Within HSE06, a substitutional vanadium impurity at the Si site next to a substitutional P impurity at the Si site in 4H-SiC (4H polytype, charge 0, spin 1, on the quasi-cubic site of Si and the quasi-cubic site of Si, about C1 symmetry, nucleus: Si with 4 C at 1.84 to 1.90 Å, 3.09 Å from the atom with the most spin, mean of 2 alike) (remark: the isotropic part lacks core polarization) is found to have an A$_{iso}$(²⁹Si) of -16.4 MHz and an A$_{dip}$(²⁹Si) (A∥ = A$_{iso}$ + 2A_dip) of -0.97 MHz.